The (100) facet of Rb₂Au₃ in Immm was studied in r2SCAN, where its surface energy per unit area equals 0.32 J/m².

Within r2SCAN, Ni9In6Ga2Sn in P6/mmm is found to have a ΔEf of -0.23 eV per atom.